{"formula": "reduced-density amorphous InGaZnO₄ (ρ = 4.75 g cm⁻³)", "case": "In atom (with a share of the trapped electrons; neighbours O at 2.13, 2.14, 2.18 and 2.19 Å; nearest metal Ga at 2.66 Å; 2.27 Å from the defect) at an O vacancy holding one H (charge -1; as H on metal; the missing O was bonded to 1 In and 2 Ga; nearest metals Ga at 1.6 Å, Ga at 1.8 Å, In at 2.3 Å, Zn at 3.2 Å and Zn at 3.2 Å)", "xc": "HSE06 on r2SCAN geometries", "remark": "such values missed their lab check, which had only other elements; a learned potential made the glass; metals trap two of the electrons, and in HSE06 such forms are almost never as stable as charge +1", "¹¹⁵In quadrupolar coupling constant C_Q [MHz]": 248, "asymmetry parameter of the nuclear quadrupole interaction": 0.20}